compound	symmetry	case	functional	remark	result
MoO2Cl2 on the bare cobalt (0001) surface	-	non-dissociative adsorption, θ = 1.19 nm⁻²	r2SCAN+rVV10 in VASP	this method missed its lab check; partly dissociated, with a bond stretched by over 18%; at best metastable, as a reacted form is lower in r2SCAN+rVV10	adsorption energy (negative if bound) -2.73 eV
silicon-I	-	substitutional C dopant paired with Cu in an interstitial position (C_Si–Cu_i), total magnetic moment 1 μB for q = 0 and 0 μB for q = -1, metastable configuration at q = 0	DD-r2SCAN	one charge is never the lowest (negative U); the pair isn't bound at some charges	trap level E_t − E_v (0/-) 0.76 eV; trap depth E_c − E_t (0/-) 0.39 eV
Σ3 (111) symmetric tilt grain boundary about the [1-10] axis in CsCl-type RuAl, with Ti substituting for Ru	-	segregant areal density 6.49 nm^-2	PBEsol + Landauer transport	the same calculation in r2SCAN missed its lab check on pure metals' clean boundaries; may not be converged	added area-specific resistance vs. the undoped boundary 3.02 fΩ m²; specific resistance 4.52 fΩ m²; average reflection probability R 86.2 %; Landauer G/A 0.1908 ×10¹⁵ S/m²
amorphous Si3N4 surface with 4.3 NH2 nm⁻² and 4.3 NH nm⁻²	-	reaction N-H* + AlEt3 → N-AlEt2* + C2H6 (AlEt3 = triethylaluminium), 10 Pa gas pressure, 1.16 nm² cell	transition-state theory on optB88-vdW//r2SCAN+rVV10	r2SCAN+rVV10 missed its lab check on sticking probabilities; its edge-sharing tetrahedra may be unusually reactive; one patch of a glass that a learned potential made; the slab has a lower form	Arrhenius activation energy of the surface reaction starting from the adsorbed state at 250 °C 0.92 eV; log10 of the rate constant from the adsorbed state in s⁻¹ at 250 °C 3.4; log10 k_r (reverse reaction, k_r in s⁻¹) at 250 °C 1.0; log10 of the reaction probability per surface collision at 250 °C -0.1
dried non-crystalline SiO2 with strained, surface-exposed Si and free OH at an areal density of 1.4 nm⁻²	-	O atom (in C2F3O2; bonded to C) of reacted CF3COOH (split into C2F3O2 (on Si) and H (on O)), 0.69 nm⁻² coverage	PBEsol ΔSCF on r2SCAN+rVV10 geometries	not checked against measurements; one small patch, and a learned potential made the glass; the surface is metastable, as it has a lower form; other products may be lower	O 1s core-level shift (CLS) from the line of O bound to C in gas-phase CF3COOH -0.67 eV
H-atom loss on electron ionization of gaseous WHF3 (products: WF3⁺ + H + 2 e⁻)	-	-	CCSD(T)//ωB97X-D3(BJ)	not checked against measurements; a ground state's spin is unsure	0 K thermochemical threshold energy 11.34 eV
an isolated pair of neutral Mn and Os atoms	-	lowest electronic state found, head-on collision, by centre-of-mass energy	scalar-relativistic MP2	not checked against measurements; lacks spin-orbit coupling, which matters here; less sure, as one determinant describes the pair poorly	minimum internuclear distance at a collision energy of 3 eV 1.771 angstrom
cubic platinum	Fm-3m	freestanding 1.81-nm-thick (111)-oriented thin film, 8 ML, T = 300 K, I ∥ [1-21]	PBEsol + non-self-consistent spin-orbit coupling	not checked against measurements	ballistic conductance per unit width at E − E_F = -0.2 eV 37.7 G₀/nm; ballistic conductance per unit width at E − E_F = -0.1 eV 37.3 G₀/nm; ballistic conductance per unit width at E − E_F = +0.1 eV 31.0 G₀/nm; ballistic conductance per unit width at E − E_F = +0.2 eV 27.7 G₀/nm